DFT results

* LaMgAuZn (F-43m): r²SCAN elastic modulus c<sub>11</sub> 95.8 GPa, elastic modulus c<sub>12</sub> 52.6 GPa, elastic modulus c<sub>44</sub> 14.3 GPa
* HfPdAg (P4/nmm): r²SCAN elastic modulus c<sub>11</sub> 192 GPa, elastic modulus c<sub>12</sub> 148 GPa, elastic modulus c<sub>13</sub> 100 GPa, elastic modulus c<sub>33</sub> 256 GPa, elastic modulus c<sub>44</sub> 62.9 GPa, elastic modulus c<sub>66</sub> 111 GPa
* TlV<sub>4</sub>O<sub>10</sub> (P-1): r²SCAN+U elastic modulus c<sub>24</sub> -0.1 GPa, elastic modulus c<sub>25</sub> 0.1 GPa, elastic modulus c<sub>26</sub> -13.2 GPa, elastic modulus c<sub>34</sub> 0.1 GPa, elastic modulus c<sub>35</sub> 0.2 GPa, elastic modulus c<sub>36</sub> -1.8 GPa
* Sr<sub>2</sub>NiO<sub>3</sub>Cl (P4/nmm): r²SCAN+U elastic modulus c<sub>11</sub> 158 GPa, elastic modulus c<sub>12</sub> 60.1 GPa, elastic modulus c<sub>13</sub> 39.3 GPa, elastic modulus c<sub>33</sub> 64.5 GPa, elastic modulus c<sub>44</sub> 41.4 GPa, elastic modulus c<sub>66</sub> 69.4 GPa
* Ti<sub>2</sub>TaZnC (P4/mmm): r²SCAN elastic modulus c<sub>11</sub> 344 GPa, elastic modulus c<sub>12</sub> 72.0 GPa, elastic modulus c<sub>13</sub> 95.6 GPa, elastic modulus c<sub>33</sub> 413 GPa, elastic modulus c<sub>44</sub> 70.7 GPa, elastic modulus c<sub>66</sub> 93.7 GPa
* BaYAgSeS<sub>2</sub> (Cmcm): r²SCAN+rVV10 (remark: elastically unstable) elastic modulus c<sub>11</sub> 114 GPa, elastic modulus c<sub>12</sub> 40.0 GPa, elastic modulus c<sub>13</sub> 25.1 GPa, elastic modulus c<sub>22</sub> 79.7 GPa, elastic modulus c<sub>23</sub> 25.8 GPa, elastic modulus c<sub>33</sub> 98.8 GPa
* Y<sub>2</sub>Ga<sub>5</sub> (C2/m): r²SCAN elastic modulus c<sub>11</sub> 180 GPa, elastic modulus c<sub>12</sub> 37.1 GPa, elastic modulus c<sub>13</sub> 47.4 GPa, elastic modulus c<sub>22</sub> 133 GPa, elastic modulus c<sub>23</sub> 48.9 GPa, elastic modulus c<sub>33</sub> 164 GPa
* La<sub>3</sub>Rh<sub>2</sub>Ag<sub>2</sub>Si<sub>4</sub> (Immm): r²SCAN elastic modulus c<sub>11</sub> 148 GPa, elastic modulus c<sub>12</sub> 72.6 GPa, elastic modulus c<sub>13</sub> 80.1 GPa, elastic modulus c<sub>22</sub> 191 GPa, elastic modulus c<sub>23</sub> 75.7 GPa, elastic modulus c<sub>33</sub> 167 GPa
* π-gadolinium borate (C2/c): r²SCAN elastic modulus c<sub>11</sub> 260 GPa, elastic modulus c<sub>12</sub> 98.0 GPa, elastic modulus c<sub>13</sub> 126 GPa, elastic modulus c<sub>22</sub> 260 GPa, elastic modulus c<sub>23</sub> 129 GPa, elastic modulus c<sub>33</sub> 331 GPa
* PdCu<sub>9</sub>Au<sub>2</sub> (P4/mmm): r²SCAN elastic modulus c<sub>11</sub> 214 GPa, elastic modulus c<sub>12</sub> 139 GPa, elastic modulus c<sub>13</sub> 142 GPa, elastic modulus c<sub>33</sub> 212 GPa, elastic modulus c<sub>44</sub> 88.6 GPa, elastic modulus c<sub>66</sub> 83.3 GPa
* monoclinic potassium ferricyanide (P2<sub>1</sub>/c): r²SCAN elastic modulus c<sub>44</sub> 5.9 GPa, elastic modulus c<sub>55</sub> 10.2 GPa, elastic modulus c<sub>66</sub> 1.4 GPa, elastic modulus c<sub>15</sub> -2.0 GPa, elastic modulus c<sub>25</sub> 2.3 GPa, elastic modulus c<sub>35</sub> 2.2 GPa
* Zr<sub>3</sub>Co<sub>4</sub>Ge<sub>2</sub>Si<sub>2</sub> (Immm): r²SCAN elastic modulus c<sub>11</sub> 275 GPa, elastic modulus c<sub>12</sub> 120 GPa, elastic modulus c<sub>13</sub> 75.8 GPa, elastic modulus c<sub>22</sub> 282 GPa, elastic modulus c<sub>23</sub> 90.1 GPa, elastic modulus c<sub>33</sub> 330 GPa
* C<sub>4</sub>H<sub>4</sub>O<sub>5</sub>N (P-1): r²SCAN+rVV10 elastic modulus c<sub>24</sub> 1.2 GPa, elastic modulus c<sub>25</sub> -3.8 GPa, elastic modulus c<sub>26</sub> -10.9 GPa, elastic modulus c<sub>34</sub> 19.1 GPa, elastic modulus c<sub>35</sub> 8.6 GPa, elastic modulus c<sub>36</sub> 1.1 GPa
* Sr<sub>3</sub>Al<sub>2</sub>SnO<sub>9</sub> (P-3m1): r²SCAN elastic modulus c<sub>11</sub> 271 GPa, elastic modulus c<sub>12</sub> 107 GPa, elastic modulus c<sub>13</sub> 112 GPa, elastic modulus c<sub>33</sub> 271 GPa, elastic modulus c<sub>44</sub> 81.6 GPa, elastic modulus c<sub>14</sub> -6.4 GPa
* BaPdGe2Si (I4mm): r²SCAN elastic modulus c<sub>11</sub> 126 GPa, elastic modulus c<sub>12</sub> 57.9 GPa, elastic modulus c<sub>13</sub> 56.4 GPa, elastic modulus c<sub>33</sub> 127 GPa, elastic modulus c<sub>44</sub> 50.0 GPa, elastic modulus c<sub>66</sub> 42.7 GPa
* C<sub>10</sub>H<sub>8</sub>Ag<sub>3</sub>ClN<sub>2</sub>O<sub>4</sub>S<sub>2</sub> (C2/c): r²SCAN+rVV10 elastic modulus c<sub>44</sub> 1.5 GPa, elastic modulus c<sub>55</sub> 9.1 GPa, elastic modulus c<sub>66</sub> 5.8 GPa, elastic modulus c<sub>15</sub> 10.3 GPa, elastic modulus c<sub>25</sub> 1.0 GPa, elastic modulus c<sub>35</sub> 3.7 GPa
* Hf<sub>3</sub>Fe<sub>2</sub>Zn (P4/mmm): r²SCAN elastic modulus c<sub>11</sub> 231 GPa, elastic modulus c<sub>12</sub> 81.3 GPa, elastic modulus c<sub>13</sub> 90.2 GPa, elastic modulus c<sub>33</sub> 217 GPa, elastic modulus c<sub>44</sub> 59.3 GPa, elastic modulus c<sub>66</sub> 64.8 GPa
* Hf<sub>7</sub>S<sub>12</sub> (P-1): r²SCAN elastic modulus c<sub>11</sub> 153 GPa, elastic modulus c<sub>12</sub> 37.5 GPa, elastic modulus c<sub>13</sub> 29.7 GPa, elastic modulus c<sub>22</sub> 153 GPa, elastic modulus c<sub>23</sub> 33.3 GPa, elastic modulus c<sub>33</sub> 80.9 GPa
* CrSn(SO<sub>4</sub>)<sub>2</sub> (C2/m): r²SCAN+U elastic modulus c<sub>11</sub> 68.5 GPa, elastic modulus c<sub>12</sub> 35.8 GPa, elastic modulus c<sub>13</sub> 36.6 GPa, elastic modulus c<sub>22</sub> 161 GPa, elastic modulus c<sub>23</sub> 66.7 GPa, elastic modulus c<sub>33</sub> 104 GPa
* MnSn (P6<sub>3</sub>/mmc): r²SCAN elastic modulus c<sub>11</sub> 84.5 GPa, elastic modulus c<sub>12</sub> 56.6 GPa, elastic modulus c<sub>13</sub> 52.8 GPa, elastic modulus c<sub>33</sub> 102 GPa, elastic modulus c<sub>44</sub> 69.5 GPa
* V<sub>3</sub>Mn<sub>2</sub>Al<sub>3</sub> (Immm): r²SCAN elastic modulus c<sub>11</sub> 229 GPa, elastic modulus c<sub>12</sub> 12.4 GPa, elastic modulus c<sub>13</sub> 88.5 GPa, elastic modulus c<sub>22</sub> 247 GPa, elastic modulus c<sub>23</sub> 75.4 GPa, elastic modulus c<sub>33</sub> 155 GPa
* NaBiWO<sub>4</sub>(SeO<sub>4</sub>) (I-4): r²SCAN elastic modulus c<sub>16</sub> 14.1 GPa
* TmAu<sub>4</sub> (I4/m): r²SCAN elastic modulus c<sub>16</sub> -5.9 GPa
* zinc indium sulfide (R3m): r²SCAN+rVV10 elastic modulus c<sub>11</sub> 109 GPa, elastic modulus c<sub>12</sub> 48.6 GPa, elastic modulus c<sub>13</sub> 28.6 GPa, elastic modulus c<sub>33</sub> 64.4 GPa, elastic modulus c<sub>44</sub> 12.5 GPa, elastic modulus c<sub>14</sub> -3.5 GPa
* Rb<sub>3</sub>Mn<sub>2</sub>Cl<sub>7</sub> (I4/mmm): r²SCAN+U+rVV10 elastic modulus c<sub>11</sub> 55.2 GPa, elastic modulus c<sub>12</sub> 14.6 GPa, elastic modulus c<sub>13</sub> 17.1 GPa, elastic modulus c<sub>33</sub> 52.7 GPa, elastic modulus c<sub>44</sub> 7.8 GPa, elastic modulus c<sub>66</sub> 15.4 GPa
* ThNiSn (F-43m): r²SCAN elastic modulus c<sub>11</sub> 227 GPa, elastic modulus c<sub>12</sub> 44.5 GPa, elastic modulus c<sub>44</sub> 36.1 GPa
* HfTaGa (Ima2): r²SCAN elastic modulus c<sub>44</sub> 98.8 GPa, elastic modulus c<sub>55</sub> 132 GPa, elastic modulus c<sub>66</sub> 124 GPa
* Ca<sub>2</sub>(AsO<sub>4</sub>)Cl (Pbcm): r²SCAN elastic modulus c<sub>44</sub> 37.9 GPa, elastic modulus c<sub>55</sub> 28.7 GPa, elastic modulus c<sub>66</sub> 41.5 GPa
* HfAuZn<sub>4</sub> (P6/mmm): r²SCAN elastic modulus c<sub>11</sub> 209 GPa, elastic modulus c<sub>12</sub> 76.0 GPa, elastic modulus c<sub>13</sub> 77.2 GPa, elastic modulus c<sub>33</sub> 198 GPa, elastic modulus c<sub>44</sub> 24.9 GPa
* Pd9SnGe2 (P4/mmm): r²SCAN elastic modulus c<sub>11</sub> 223 GPa, elastic modulus c<sub>12</sub> 153 GPa, elastic modulus c<sub>13</sub> 147 GPa, elastic modulus c<sub>33</sub> 227 GPa, elastic modulus c<sub>44</sub> 72.5 GPa, elastic modulus c<sub>66</sub> 72.3 GPa
* C<sub>18</sub>H<sub>46</sub>Cl<sub>2</sub>N<sub>2</sub>O<sub>2</sub>Si<sub>2</sub> (P-1): r²SCAN+rVV10 elastic modulus c<sub>24</sub> 3.3 GPa, elastic modulus c<sub>25</sub> -0.6 GPa, elastic modulus c<sub>26</sub> -1.7 GPa, elastic modulus c<sub>34</sub> 6.5 GPa, elastic modulus c<sub>35</sub> -0.8 GPa, elastic modulus c<sub>36</sub> -1.6 GPa
* MgIn<sub>2</sub>VO<sub>6</sub> (P1): r²SCAN+U elastic modulus c<sub>45</sub> -3.3 GPa, elastic modulus c<sub>46</sub> -0.2 GPa, elastic modulus c<sub>56</sub> -9.7 GPa